With r²SCAN+rVV10, we obtain for the reaction Sc (adatom) + Ga (top layer) → Sc (top layer) + Ga (adatom) (an adatom's exchange into the top layer) on clean (10-10)-oriented GaN surface (surface cell area 1.32 nm²) a ΔE_ZPE of activation of -0.01 eV and a zero-point correction to ΔE_rxn of 0.01 eV.

Calculations on an inhibitor layer of butanethiol (bound by BuSH + Cl* → C4H9S* + HCl) on Si(100)-(2×1), with one Cl on each dimer atom (1.18 nm² cell) with r²SCAN+rVV10 (remark: this method missed its lab check on layers' densities and losses; this layer may not form) yield a reaction energy per molecule for raising the grafting density from 0 to 0.8 nm⁻² of 0.08 eV, a reaction energy per molecule for raising the grafting density from 0.8 to 1.7 nm⁻² of 0.08 eV, a reaction energy per molecule for raising the grafting density from 1.7 to 2.5 nm⁻² of -0.02 eV, a reaction energy per molecule for raising the grafting density from 2.5 to 3.4 nm⁻² of 0.11 eV, a reaction energy per molecule for raising the grafting density from 3.4 to 4.2 nm⁻² of 0.11 eV and a reaction energy per molecule for raising the grafting density from 4.2 to 5.1 nm⁻² of 0.32 eV.

With r²SCAN-D4//ωB97X-D3(BJ), we obtain for the gas-phase dissociative electron attachment e⁻ + Rh(NMe2)3 → Rh(NMe2)2 + NMe2⁻ (remark: not checked against measurements) a thermochemical onset at 0 K of 2.15 eV.

Calculations on the reaction WHCp2* → WCp2* + H* on W(110) with optB88-vdW//rev-vdW-DF2 (remark: the same calculation in rev-vdW-DF2 missed its lab check) yield an activation energy from the adsorbed reactant of 0.18 eV.

Calculations on a C atom (bonded to 3 H and N; one of 8 alike) of intact adsorbed Zr(NMe2)4 on clean (100)-oriented TiN surface (surface coverage 0.86 nm⁻²) with r²SCAN ΔSCF on r²SCAN+rVV10 geometries (remark: not checked against measurements) yield an initial-state part of the C 1s shift (relative to C bonded to 3 H and N in gaseous Zr(NMe2)4, after adding the adsorbate-free surface's work function) of 0.34 eV.

Calculations on an O atom (neighbours Ga at 1.96 Å (which has 4 O), Ga at 2.00 Å (4 O), Ga at 2.02 Å (5 O), In at 2.17 Å (5 O); 2.41 Å from the defect) at an O vacancy (charge +2; the missing O was bonded to 1 In, 2 Ga and 1 Zn; nearest metals In at 2.3 Å, Zn at 2.3 Å, Ga at 2.4 Å, Ga at 2.7 Å and Ga at 2.9 Å) in amorphous InGaZnO4 with r²SCAN with a full core hole (remark: such values missed their lab check; a learned potential made the glass; includes a lasting rearrangement of the glass) yield an O K-edge XAS onset shift vs. the same atom in the defect-free structure of -0.12 eV and a defect-induced shift of the same atom's O K-edge absorption centroid of -0.38 eV.

Calculations on PH3 adsorbed on the Rh (111) facet with RPBE//rev-vdW-DF2 (remark: the same calculation in rev-vdW-DF2 missed its lab check on binding energies) yield a Gibbs adsorption energy within the harmonic approximation at 200 °C and 10 Pa of 0.02 eV, a Gibbs adsorption energy within the harmonic approximation at 300 °C and 10 Pa of 0.24 eV and a Gibbs adsorption energy within the harmonic approximation at 400 °C and 10 Pa of 0.46 eV.

With ωB97M-V//r²SCAN+rVV10 with a CCSD(T) cluster correction, we obtain for the etch step (*O)SiF3 + HF(g) → *OH + SiF4(g) (HF breaking the last Si-O back bond, with a neighbouring group of the surface as the proton's relay; once the site has reacted with 2 HF) on α-cristobalite SiO2(101) with 4.9 single silanols per nm² (1.63 nm² cell) (remark: not checked against measurements) an E_ads before reaction (negative = bound) of -0.62 eV, a reaction energy from the separated reactants to the separated products of -0.10 eV, an energy change from the separated reactants to the products as adsorbed, desorption not included of -0.42 eV and a desorption energy (E_des) of the gas-phase product of 0.32 eV.

Calculations on an O atom (bonded to 2 In and 1 Zn; 1.73 Å from the defect) at interstitial H (charge +1; as a hydroxyl; nearest metals Zn at 2.4 Å, In at 2.7 Å, In at 2.7 Å, Zn at 2.8 Å and In at 2.9 Å) in amorphous ternary oxide containing indium and zinc in a mole ratio of 2 to 1 with DFT-r2SCAN (remark: such values missed their lab check; a learned potential made the glass; includes a lasting rearrangement of the glass) yield a ¹⁷O quadrupolar coupling constant C_Q of 2.11 MHz and an electric field gradient asymmetry parameter of 0.27.

With r²SCAN+rVV10, we obtain for the reaction [C2H3O2]* + Ru(EtCp)2 → EtCp* + [C2H3O2]Ru(EtCp)* (Ru(EtCp)2 = bis(ethylcyclopentadienyl)ruthenium) at a full inhibitor layer of acetic acid (bound by AcOH + OH* → C2H3O2* + H2O; 5.4 per nm²) on amorphous Al2O3 film surface with an areal OH density of 7.2/nm² (1.11 nm² surface unit cell) (remark: not checked against measurements; from a constrained structure, not a true saddle; one patch of a glass that a learned potential made; the reference layer relaxed to a lower form; the slab has a lower form) a TS energy relative to separated reactants of 4.35 eV.

With one-shot HSE06 on r²SCAN+rVV10 orbitals and geometries, we obtain for a free-standing (100) slab of polar orthorhombic (Pca21) HfO2 with 2 cation layers (c as the polar axis, unpassivated) (remark: not checked against measurements; the film left that phase as it relaxed, and what it became depends on the search; the k-mesh can miss a band edge) an ionisation energy I (mean of top and bottom faces) of 8.52 eV, an electron affinity χ (two-surface average) of 2.62 eV and a calculated band gap Eg (counting any surface states) of 5.90 eV.

With optB86b-vdW on r²SCAN geometries, we obtain for Co migration by the vacancy mechanism in NbN (P-6m2) (on Nb's site, paired with a vacancy of Nb) (remark: not checked against measurements; activation energies built on it missed their lab check) a migration barrier within the (001) plane of 2.83 eV, an Em (3D), upper bound of 3.70 eV and an E_saddle,max (solute hops) − E_min (solute–vacancy pair) of 1.76 eV.

With r²SCAN+rVV10, we obtain for single Cr adatom on a free-standing pristine InSe monolayer (at the transition state for crossing the sheet) (remark: the top is a crossing of two electronic states) a vertical distance from the sheet midplane of 1.06 Å, a Bader partial charge of chromium of 0.68 e, a Hirshfeld atomic spin moment, Cr of 3.97 Bohr magnetons, a N↑ − N↓ of 4 Bohr magnetons, a shortest chromium–selenium distance of 2.70 Å and a shortest chromium–indium distance of 2.72 Å.

With DFT-HSE06, we obtain for an O_P-Zn_Ga pair in gallium(III) phosphide (GaP) (spin magnetic moments of 1 and 0 μB in charge states -1 and -2, respectively) (remark: one charge is never the lowest (negative U); the pair isn't bound at some charges; one vibration describes it poorly; such values missed their lab check) a Huang–Rhys factor in charge state -1, starting from the geometry of charge state -2 of 73, an effective phonon frequency ħΩ for charge state -1 in the -1/-2 configuration coordinate diagram of 16 meV, a Huang–Rhys factor in charge state -2, starting from the geometry of charge state -1 of 22, an effective phonon frequency ħΩ for charge state -2 in the -1/-2 configuration coordinate diagram of 19 meV and an emission FWHM at 0 K for hole capture in charge state -2 of 0.21 eV.

With HSE06 on r²SCAN+rVV10 geometries, we obtain for 180° domain wall on (010) in ferroelectric orthorhombic Pca2_1 HfO2 with Sc substituted for Hf at the wall (opposite tetragonal-mode signs in the two domains, no polar-layer offset (locally Pbca), q = -1, defect at nonpolar parent coordinates (0, 0, 0), 53 Å² of DW per defect, DW motion with O crossing the cation plane) (remark: not checked against measurements; uncorrected for its images' field, which can attract the wall) a barrier to the wall stepping through the defect in the more favourable direction of 1.017 eV, a ΔE‡ of the domain-wall step through the defect, harder direction of 1.018 eV, a maximum cumulative energy rise as the domain wall passes the defect, easier direction of 1.017 eV and an Ea for domain-wall motion past the defect (overall, hard direction) of 1.018 eV.

With ωB97X-D3(BJ), we obtain for gaseous W(O)H (name: hydridooxotungsten) a harmonic frequency 1 of 3 (lowest to highest) of 550 cm-1, a harmonic frequency 2 of 3 (lowest to highest) of 1053 cm-1 and a harmonic frequency 3 of 3 (lowest to highest) of 1872 cm-1.